yttrium scandate (YScO₃) [Ibca] by r2SCAN -> electron mass (along b) 0.92 m_e, electron mass (along a) 0.95 m_e, electron mass (along c) 1.0 m_e
CeRbTe₂ [R3̄m] by r2SCAN+rVV10 -> electron mass (in the ab plane) 12 m_e
AmB₂H₈ [Fdd2] by r2SCAN -> electron mass (along c) 0.41 m_e, electron mass (along a) 0.50 m_e, electron mass (along b) 0.91 m_e
Mo₂MnRbO₈ [C2/m] by r2SCAN+U -> electron mass (along b) 13 m_e, electron mass (along a) 27 m_e
Ga₄PbCaO₈ [Imm2] by r2SCAN -> electron mass (along b) 0.90 m_e, electron mass (along c) 1.2 m_e, electron mass (along a) 2.3 m_e
C₅H₉LiO₂ [P2₁/c] by r2SCAN+rVV10 -> electron mass (along b) 2.3 m_e, electron mass (along c) 3.8 m_e
C₆H₁₀Cl₂N₂ [P1̄] by r2SCAN+rVV10 -> electron mass (at 5° from [10−1]) 3.3 m_e, electron mass (at 21° from [1−10]) 6.4 m_e, electron mass (at 9° from [111]) 11 m_e
AlLi₃GeO₅ [Pna2₁] by r2SCAN -> electron mass (along c) 0.49 m_e, electron mass (along a) 0.52 m_e, electron mass (along b) 0.54 m_e